crystal & symmetry & functional & net magnetization [μB/atom] \\
\hline
Pt₄Ni₅ & I4/m & r²SCAN & 0.62 \\